At the PBEsol level, VTa2B4 (space group Immm) shows a formation energy of -0.80 eV per atom.
According to HSE06+D3, GeTe7S16 (space group R-3m) has a formation energy of 0.10 eV per atom.